compound  symmetry  system  method  remark  result
Ni₅Fe₂Mn  C222  ε_biax = +3% in the (001) plane, all other strains zero  MEAM (force field)  -  E_strain 23.67 meV/atom; average in-plane stress (σxx + σyy)/2 (tensile > 0) 10.27 GPa
ordered Ge₀.₇₅Si₀.₂₅O₂  C2/m  under uniaxial strain of -1.6% in the [100] direction  PBEsol+D3  -  E_strain 1.111 meV/atom; uniaxial stress (+ tensile, − compressive) -2.564 GPa
Ga₄Ti₅  P6₃/mcm  under uniaxial strain of +3% in the [0001] direction  MACE-MPA-0 (machine-learned potential)  -  E_strain 8.085 meV/atom; uniaxial stress (+ tensile, − compressive) 5.282 GPa
ordered BaZr₀.₅Ti₀.₅O₃  P4/mmm  under uniaxial strain of +1.6% in the [110] direction  SevenNet-l3i5 (machine-learned potential)  -  E_strain 2.592 meV/atom; uniaxial stress (+ tensile, − compressive) 3.616 GPa
Mn₂As  P4/nmm  under uniaxial strain of +1.2% in the [110] direction  MACE-MPA-0 (machine-learned potential)  -  E_strain 1.034 meV/atom; uniaxial stress (+ tensile, − compressive) 1.973 GPa
ordered GaP₀.₄As₀.₄Sb₀.₂  Cm  biaxially strained by -4.5% in the (001) plane  PBEsol  -  E_strain 42.20 meV/atom; average in-plane stress (σxx + σyy)/2 (tensile > 0) -6.836 GPa
ordered PbZr₀.₆Ti₀.₄O₃  R3m  biaxially strained by -1.2% in the (0001) plane  MACE-MPA-0 (machine-learned potential)  -  E_strain 3.388 meV/atom; average in-plane stress (σxx + σyy)/2 (tensile > 0) -3.185 GPa
ordered BiSbSe₁.₅Te₁.₅  Cm  biaxially strained by +1.5% in the (001) plane  PBE+D3(BJ)  -  E_strain 2.354 meV/atom; average in-plane stress (σxx + σyy)/2 (tensile > 0) 0.832 GPa
Ti₂SiTe₆  C2/m  biaxially strained by -1% in the (001) plane  PBE+D3(BJ)  doubtful  E_strain 1.680 meV/atom
GeSi₂  C2/m  biaxially strained by +1.5% in the (001) plane  PW91  -  E_strain 4.812 meV/atom; average in-plane stress (σxx + σyy)/2 (tensile > 0) 2.346 GPa
GaB4P5  Cm  +2.4% shear strain between [001] and [010]  PBE  -  E_strain 2.614 meV/atom; shearing stress (τ) 2.632 GPa
ordered Ge₀.₇₅Sn₀.₂₅  P-3m1  ε_biax = +1.6% in the (0001) plane, all other strains zero  PBEsol  -  E_strain 5.333 meV/atom; average in-plane stress (σxx + σyy)/2 (tensile > 0) 2.131 GPa